r2SCAN+D3(BJ) run on In2Se5 [Cc, no. 9] finished: electron band mass = 0.31 mₑ
PBEsol run on ZnSnO3 [P4/mbm, no. 127] finished: electron band mass = 0.13 mₑ
r2SCAN+rVV10 run on BP [P63/mmc] finished: electron band mass = 0.43 mₑ; vs experiment: BP (zincblende, F-43m): electron mass 0.67 m_e (300 K)
r2SCAN run on ordered Mg0.5Cd0.5H2F4 [F222, no. 22] finished: electron band mass = 0.57 mₑ
HSE06 run on wurtsalt ZnZrN2 [P3m1, no. 156] (remark: doubtful) finished: electron band mass = 0.79 mₑ
HSE06 run on Mg2YSbO6 [R3, no. 146], [0001], [1-100] shear strain component = +2.4% finished: electron band mass = 0.43 mₑ
EV93 run on C12H16Cl4N2O6Pt [P-1, no. 2], pressurized to 4 GPa finished: electron band mass = 1.70 mₑ
rev-vdW-DF2 run on NaNCO [R-3, no. 148] (remark: doubtful) finished: electron band mass = 3.20 mₑ
LDA run on ordered PbMg0.5Zn0.5Te2 [Pm, no. 6] finished: electron band mass = 0.49 mₑ
HSE06 run on Ga2CS [P-4m2, no. 115], using the Al2CS cell parameters finished: electron band mass = 0.26 mₑ
vdW-DF-C09 run on 1T-HfS2 [P-3m1, no. 164], uniaxially strained by -1% along [0001] finished: electron band mass = 0.52 mₑ
r2SCAN run on ordered Mg0.5Zn0.5S0.875Se0.125 [P3m1, no. 156] finished: electron band mass = 0.22 mₑ
PBEsol run on SrSnSe2 [Cm, no. 8] (remark: doubtful: the gap is so narrow that the bands may be inverted) finished: electron band mass = 0.13 mₑ
PBEsol run on Sr2Ti2SnO8 [C2/m, no. 12] (remark: doubtful) finished: electron band mass = 2.30 mₑ
HSEsol run on La2FeRhO6 [R-3] (remark: doubtful) finished: electron band mass = 0.76 mₑ
WC run on Li2HCl [R-3m, no. 166] finished: electron band mass = 0.46 mₑ